Calculated properties

Compound; Symmetry; Case; Theory; Remark; Substitution energy E_sub [eV]
wurtzite GaAs; P63mc; Pb substituting for Ga, 1 in 24; r²SCAN; doubtful: it includes the strain energy of another functional's geometry; 1.93
Mg2SnSiN4; I-4; Bi substituting for Mg (site 2 of 2), 1 in 8; GGA-PBE; -; 5.24
Ti3V2Si3; P63/mcm; W substituting for V, 1 in 8; PET-OMat-S (machine-learned potential); -; 0.56
ordered Si0.5Ge0.5; I-4m2; B on the Si site (next to 2 Ge and 2 Si), 1/15 substitution; PET-OMat-S (machine-learned potential); -; 0.62
Ta6C2N; P312; O substituting for C (site 1 of 2), 1 in 6; GGA-PBEsol; -; -1.75
corundum-type indium oxide; R-3c; Sn on the In site, 1/12 substitution; GGA-PBE; doubtful: it includes the strain energy of another functional's geometry; 0.36
ordered Ga0.25Al0.75N; Cm; Cd on the Ga site (site 1 of 2), 1/4 substitution; GGA-PBEsol; -; 4.12
TaMo3S8; P-6m2; P on the S site (site 4 of 4), 1/24 substitution; PBE+D3(BJ); -; 1.76
Hf2Si3C5; Cm; V substituting for Hf (site 1 of 2), 1 in 6; GGA-PBE; doubtful: it relaxed to a cell whose proportions differ from the given one's by over 8%; 0.48
ordered ThSi0.5Ge0.5O4; I-4m2; In on the Ge site, 1/4 substitution; r2SCAN+D3(BJ)-ATM; doubtful: it includes the strain energy of another functional's geometry; 3.69
Si3GeO8; C2; B substituting for Si (site 1 of 2), 1 in 12; GGA-PBEsol; -; 4.07
magnesium oxide; P42/mnm; Cu on the Mg site, 1/16 substitution; LDA; -; 5.34